First-principles data

1. MgCd2S3 (Cmc21, #36): Boltzmann transport at a constant relaxation time (r2SCAN's bands fitted to HSE06's, with spin-orbit coupling) n-type PF_max (600 K, τ = 10 fs) 5.3 μW/(cm K²), maximum n-type power factor along the best axis at 600 K (τ = 10 fs) 5.5 μW/(cm K²), power factor S²σ at optimal hole doping at 600 K for a relaxation time of 10 fs 33.4 μW/(cm K²), (S²σ)_max for hole doping along the highest-PF axis (CRTA, τ = 10 fs, T = 600 K) 38.5 μW/(cm K²), conductivity effective mass m*_c at 600 K for a hole concentration of 10²¹ cm⁻³ 1.66 m0, CRTA Seebeck coefficient α at a p-type doping level of 10²¹ cm⁻³ and 600 K 140.4 μV/K
2. CsNaTiO3 (Cmcm, #63): Boltzmann transport at a constant relaxation time (r2SCAN's bands fitted to HSE06's, with spin-orbit coupling) n-type PF_max (600 K, τ = 10 fs) 16.7 μW/(cm K²), maximum n-type power factor along the best axis at 600 K (τ = 10 fs) 46.3 μW/(cm K²), power factor S²σ at optimal hole doping at 600 K for a relaxation time of 10 fs 37.2 μW/(cm K²), (S²σ)_max for hole doping along the highest-PF axis (CRTA, τ = 10 fs, T = 600 K) 91.3 μW/(cm K²), electron transport effective mass at 600 K and a carrier density of 10²¹ cm⁻³ 2.59 m0, Seebeck coefficient at 600 K and an electron concentration of 10²¹ cm⁻³ in the constant relaxation time approximation -120.3 μV/K
3. zinc-blende ZnS (F-43m, #216): Boltzmann transport at a constant relaxation time (r2SCAN's bands fitted to HSE06's, with spin-orbit coupling) n-type PF_max (600 K, τ = 10 fs) 5.0 μW/(cm K²), maximum n-type power factor along the best axis at 600 K (τ = 10 fs) 5.0 μW/(cm K²), power factor S²σ at optimal hole doping at 600 K for a relaxation time of 10 fs 47.5 μW/(cm K²), (S²σ)_max for hole doping along the highest-PF axis (CRTA, τ = 10 fs, T = 600 K) 47.5 μW/(cm K²), conductivity effective mass m*_c at 600 K for a hole concentration of 10²¹ cm⁻³ 0.81 m0, CRTA Seebeck coefficient α at a p-type doping level of 10²¹ cm⁻³ and 600 K 116.6 μV/K
4. ZnSe (P6222): Boltzmann transport at a constant relaxation time (r2SCAN's bands fitted to HSE06's, with spin-orbit coupling) n-type PF_max (600 K, τ = 10 fs) 3.8 μW/(cm K²), maximum n-type power factor along the best axis at 600 K (τ = 10 fs) 3.9 μW/(cm K²), power factor S²σ at optimal hole doping at 600 K for a relaxation time of 10 fs 26.9 μW/(cm K²), (S²σ)_max for hole doping along the highest-PF axis (CRTA, τ = 10 fs, T = 600 K) 52.9 μW/(cm K²), conductivity effective mass m*_c at 600 K for a hole concentration of 10²¹ cm⁻³ 0.63 m0, CRTA Seebeck coefficient α at a p-type doping level of 10²¹ cm⁻³ and 600 K 52.3 μV/K